Calculated properties

We ran r²SCAN on PBEsol geometries on randomly placed Al atoms on Zr sites in Al3Zr (space group I4/mmm) (D023 structure, 5.8 per 100 lattice sites, or 23% of the Zr sites) and found that its estimated relative weight of Zr states in the Fermi-level PDOS is 62 % and its estimated relative weight of Al states in the Fermi-level PDOS is 38 %.

We ran r²SCAN on PBEsol geometries on randomly distributed C interstitials in CoSi₂ (space group Fm3̄m) (2.9 per 100 lattice sites, begun on the site that a DFT search chose) (remark: the interstitials may not be on their most stable site) and found that its estimated relative weight of Co states in the Fermi-level PDOS is 76 %, its estimated relative weight of Si states in the Fermi-level PDOS is 22 % and its estimated relative weight of C states in the Fermi-level PDOS is 2 %.

We ran r²SCAN on PBEsol geometries on Cu randomly substituted for Ta in Ta₂N (space group P3̄m1) (3.0 per 100 lattice sites, or 5% of the Ta sites) and found that its estimated relative weight of Ta states in the Fermi-level PDOS is 92 %, its estimated relative weight of N states in the Fermi-level PDOS is 6 % and its estimated relative weight of Cu states in the Fermi-level PDOS is 2 %.

We ran r²SCAN on PBEsol geometries on antisite disorder in Mo3Al (space group Pm-3n) (long-range order parameter 0.50, where 1 is ordered and 0 random) and found that its estimated relative weight of Al states in the Fermi-level PDOS is 1 % and its estimated relative weight of Mo states in the Fermi-level PDOS is 99 %.

When Si randomly substituted for Ru in Ru (space group P6₃/mmc) (12.0 per 100 lattice sites) is calculated with r²SCAN on PBEsol geometries, the estimated relative weight of Ru states in the Fermi-level PDOS is 100 % and the estimated relative weight of Si states in the Fermi-level PDOS is 0.0 %.

When randomly placed Al atoms on Rh sites in Rh (space group Fm-3m) (2.9 per 100 lattice sites) is calculated with r²SCAN on PBEsol geometries, the estimated relative weight of Rh states in the Fermi-level PDOS is 100 % and the estimated relative weight of Al states in the Fermi-level PDOS is 0.0 %.

We ran r²SCAN on PBEsol geometries on randomly distributed Al vacancies in Ni₂Al₃ (space group P3̄m1) (12.0 per 100 lattice sites, or 20% of the Al sites) (remark: the lattice partly rebuilt itself on relaxing; a cell changed shape, which a film might not allow) and found that its estimated relative weight of Al states in the Fermi-level PDOS is 12 % and its estimated relative weight of Ni states in the Fermi-level PDOS is 88 %.

When randomly distributed C vacancies in WC (space group P6̄m2) (11.8 per 100 lattice sites, or 24% of the C sites) is calculated with r²SCAN on PBEsol geometries, the estimated relative weight of W states in the Fermi-level PDOS is 94 % and the estimated relative weight of C states in the Fermi-level PDOS is 6 %.

We ran r²SCAN on PBEsol geometries on randomly distributed Ti vacancies in TiSi₂ (space group Fddd) (2.9 per 100 lattice sites, or 9% of the Ti sites) and found that its estimated relative weight of Ti states in the Fermi-level PDOS is 79 % and its estimated relative weight of Si states in the Fermi-level PDOS is 21 %.

When randomly placed interstitial H atoms in NiSi2 (space group Fm-3m) (5.8 per 100 lattice sites) is calculated with r²SCAN on PBEsol geometries, the estimated relative weight of Ni states in the Fermi-level PDOS is 67 %, the estimated relative weight of Si states in the Fermi-level PDOS is 33 % and the estimated relative weight of H states in the Fermi-level PDOS is 0.0 %.

We ran r²SCAN on PBEsol geometries on randomly distributed C interstitials in NiSi (space group Pnma) (6.2 per 100 lattice sites, begun on the site that a learned potential chose) (remark: the interstitials may not be on their most stable site; many defects may have changed form on relaxing; a cell changed shape, which a film might not allow) and found that its estimated relative weight of Ni states in the Fermi-level PDOS is 80 %, its estimated relative weight of Si states in the Fermi-level PDOS is 17 % and its estimated relative weight of C states in the Fermi-level PDOS is 3 %.

We ran r²SCAN on PBEsol geometries on amorphous solid Ti₇₂Si₁₈N₁₀ (melt-quenched) (remark: a learned potential made the glass) and found that its approximate titanium share of the summed partial densities of states at the Fermi energy is 98 %, its approximate silicon share of the summed partial densities of states at the Fermi energy is 1 % and its approximate nitrogen share of the summed partial densities of states at the Fermi energy is 0.0 %.

When amorphous solid Co₃₅Al₆₅ (melt-quenched) is calculated with r²SCAN on PBEsol geometries (remark: a learned potential made the glass), the approximate cobalt share of the summed partial densities of states at the Fermi energy is 91 % and the approximate aluminum share of the summed partial densities of states at the Fermi energy is 9 %.

We ran r²SCAN on PBEsol geometries on randomly distributed Ni vacancies in Ni₅Al₃ (space group Cmmm) (6.2 per 100 lattice sites, or 10% of the Ni sites) (remark: a cell changed shape, which a film might not allow) and found that its estimated relative weight of Al states in the Fermi-level PDOS is 6 % and its estimated relative weight of Ni states in the Fermi-level PDOS is 94 %.

When amorphous solid ZrSi₂ (melt-quenched) is calculated with r²SCAN on PBEsol geometries (remark: a learned potential made the glass), the approximate zirconium share of the summed partial densities of states at the Fermi energy is 70 % and the approximate silicon share of the summed partial densities of states at the Fermi energy is 30 %.

When W randomly substituted for Si in W₅Si₃ (space group I4/mcm) (6.2 per 100 lattice sites, or 17% of the Si sites) is calculated with r²SCAN on PBEsol geometries, the estimated relative weight of Si states in the Fermi-level PDOS is 1 % and the estimated relative weight of W states in the Fermi-level PDOS is 99 %.